Calculated properties

With r²SCAN, we obtain for the (001) surface of Zr3Al2O (P4132) (5.5 Å film) an avg. NN distance rNN of 2.338 angstrom, a slab thickness d between the centres of the outermost atoms of 4.772 angstrom and a shortest interatomic distance of 2.092 angstrom.
Calculations on tetragonal CoPd₃(1 1 0) (No. 123) (3.8 Å slab) with r²SCAN yield an avg. NN distance rNN of 2.544 angstrom, a slab thickness d between the centres of the outermost atoms of 1.926 angstrom and a shortest interatomic distance of 2.507 angstrom.
Calculations on tetragonal Zr₂TaRh(1 1 0) (No. 123) (7.0 Å slab) with r²SCAN yield an avg. NN distance rNN of 2.777 angstrom, a slab thickness d between the centres of the outermost atoms of 4.763 angstrom and a shortest interatomic distance of 2.648 angstrom.
Calculations on monoclinic CdZn₄S₂Te₃(0 1 0) (No. 8) (4.2 Å slab) with HSE yield an avg. NN distance rNN of 2.388 angstrom, a slab thickness d between the centres of the outermost atoms of 3.149 angstrom and a shortest interatomic distance of 2.264 angstrom.
With GGA-PBEsol, we obtain for a (001) film of GeO₂ (roughly 10 Å in thickness, outermost O sites occupied by Te) an avg. NN distance rNN of 1.993 angstrom, a thickness t measured between outermost atomic centres of 15.41 angstrom and a nearest-neighbour distance from a substitution site to the rest of the slab of 3.920 angstrom.
With GGA-PBEsol, we obtain for hexagonal MnFeSi(10-10) (No. 189) (10.9 Å slab) an avg. NN distance rNN of 2.333 angstrom, a slab thickness d between the centres of the outermost atoms of 9.581 angstrom and a shortest interatomic distance of 2.246 angstrom.
Calculations on rhombohedral NiAgCu₂(11-20) (No. 160) (6.6 Å slab) with r²SCAN yield an avg. NN distance rNN of 2.455 angstrom, a slab thickness d between the centres of the outermost atoms of 5.814 angstrom and a shortest interatomic distance of 2.327 angstrom.
Calculations on tetragonal Sc₅SiTe₄(1 0 0) (No. 87) (4.5 Å slab) with r²SCAN yield an avg. NN distance rNN of 2.761 angstrom, a slab thickness d between the centres of the outermost atoms of 4.199 angstrom and a shortest interatomic distance of 2.663 angstrom.
With HSE, we obtain for orthorhombic MgCdZn₃Te₅(1 0 0) (No. 44) (6.6 Å slab) an avg. NN distance rNN of 2.668 angstrom, a slab thickness d between the centres of the outermost atoms of 4.988 angstrom and a shortest interatomic distance of 2.615 angstrom.
With HSE, we obtain for tetragonal ordered GaP₀.₈As₀.₂(1 0 0) (No. 119) (5.8 Å slab) an avg. NN distance rNN of 2.355 angstrom, a slab thickness d between the centres of the outermost atoms of 4.479 angstrom and a shortest interatomic distance of 2.328 angstrom.
Calculations on monoclinic MoRu(1 0 0) (No. 5) (14.0 Å slab) with r²SCAN yield an avg. NN distance rNN of 2.570 angstrom, a slab thickness d between the centres of the outermost atoms of 12.68 angstrom and a shortest interatomic distance of 2.480 angstrom.
With HSE, we obtain for rhombohedral InAl₃As₃Sb(11-20) (No. 160) (10.4 Å slab) an avg. NN distance rNN of 2.491 angstrom, a slab thickness d between the centres of the outermost atoms of 9.276 angstrom and a shortest interatomic distance of 2.409 angstrom.